{"compound": "freestanding (100)-oriented ZrO2 thin film 6 cation layers thick, cut from the ferroelectric orthorhombic Pca2_1 phase", "system": "polar axis c, 1×2 cell, bare, doped with 1 Ta for Zr and 1 N for O per 51 Å² cell, dopants in the second cation layer", "method": "r2SCAN+rVV10", "remark": "not checked against measurements; the doped film is only metastable", "incorporation energy of Ta from monoclinic TaON, with monoclinic ZrO2 as by-product [eV per Ta]": 0.388, "ΔE_vac(doped) − ΔE_vac(undoped) with ΔE_vac taken as dopant-side face minus far face [eV]": -0.07}